SnCo2Sc2 [P4/mbm] by r²SCAN → atomic volume 17.2 Å³/atom